- cubic potassium thioarsenite (K$_3$AsS$_3$) [No. 198]: r2SCAN+rVV10 shifted to the HSE06 gap refractive index at long wavelengths 1.98, electronic permittivity 3.90, refractive index at 589 nm 2.06, Abbe number 15, onset of direct absorption at 1 per μm 3.60 eV, calculated onset above band gap 0.02 eV
- orthorhombic KCd(OCN)$_3$ [No. 62]: r2SCAN shifted to the HSE06 gap refractive index at long wavelengths 1.66, electronic permittivity 2.74, refractive index at 589 nm 1.68, birefringence at long wavelengths 0.290, birefringence at 589 nm 0.308, Abbe number 44